Calculated properties

Within r²SCAN, N at the Σ5 (310)[001] symmetric tilt boundary in body-centred cubic W (1.26 solute atoms per nm²) (remark: this method missed its lab check) is found to have a most negative segregation energy among the sites, from the most stable site in bulk W (negative = attractive) of -2.39 eV.